Calculated properties

formula	symmetry	system	functional	remark	computed smallest direct gap [eV]	experiment
Ga5AlAs6	No. 156	-	PBE0@PBE	-	1.986	-
arsenic(V) fluoride	No. 87	-	HSE06@PBE	-	6.316	-
calcium titanium oxide	No. 99	-	GW (G₀W₀@PBE)	-	4.898	CaTiO3 (orthorhombic perovskite, Pnma): smallest direct gap 3.5 eV (Gamma-Gamma, approximate)
cuprous bromide-IV	-	(001) plane strained biaxially by +2.25%, remaining dimensions unchanged	PBE	doubtful: a control may not isolate what it is meant to, or may not be quite as described	0.885	unstrained CuBr (zincblende, F-43m): band gap 2.99 eV
Pb4MgS4Se	No. 8	-	HSE06@PBE	-	1.310	-
Sc2GaAlO6	Cm	-1% uniaxial strain along [010]	r2SCAN+D3(BJ)-ATM	-	3.450	-
InAl2P2As	No. 156	sheared by +1.12% between the [1-100] and [11-20] axes	PBE+D3(BJ)	-	0.893	-
K3BaSe2I	No. 123	-	B3LYP	-	2.049	-
Pb3HfSn2O9	No. 123	P = 10 GPa	HSE06@PBE	-	3.937	-
Na2TiWO6	No. 146	-	HSE06	-	3.458	-
K2BaSi4	Ima2	+1.5% biaxial strain in the (001) plane	PW91	-	1.317	-
Sn2Ge3Te5	No. 12	sheared by +3.6% between the [100] and [010] axes	PBE	doubtful: the gap is so narrow that the bands may be crossed or inverted	0.162	-